First-principles data

With rev-vdW-DF2//r²SCAN+rVV10, we obtain for the reaction CH3(g) + H* → CH4(g) (abstraction by a radical) at a surface N adatom on H-covered InN(0001) with a 2×2 N-adatom reconstruction (A = 1.30 nm² per surface cell) (remark: not checked against measurements; an electron probably moves on adsorption; the surface has already gained unpaired spins) an adsorption energy prior to reaction, negative for binding of -0.81 eV.
Calculations on the O2 interstitial in amorphous Ga-Zn oxide with a cation ratio of Ga:Zn = 2:1 (void-adjacent site whose q = 0 configuration is triplet O2 with neither O metal-bound) with HSE06 (relaxed in HSE06) (remark: a learned potential made the glass; not checked against measurements, and a related check on crystals missed; one site in one model) yield an effective U of the defect of -0.51 eV.
Calculations on 2H-MoTe2 (P63/mmc) with O on 2.08% of the Te sites (5.4×10²⁰ cm⁻³) (bulk layered crystal, periodic array of neutral dopants, at the undoped r2SCAN+rVV10 lattice, no spin-orbit coupling) with r²SCAN on r²SCAN+rVV10 geometries (remark: not checked against measurements) yield a number of mobile carriers per dopant in the bands of the host of 0.00.
Calculations on a normal Si–Si bond in the vicinity of the Si0.75Ge0.25(001)/SiO2 interface (Si0.75Ge0.25 at the in-plane lattice constant of Si) (1.5 Å into the Si0.75Ge0.25 from interface 1, total charge 0, reaction: Si-Si + H2O → Si-OH + H-Si) with r²SCAN+rVV10 (remark: one path at one site in one model; a route with other bond changes is lower; HSE06 and r2SCAN have different tops; not checked against measurements) yield a TS energy referenced to the separated reactants, neutral site and gas-phase H2O of 2.84 eV.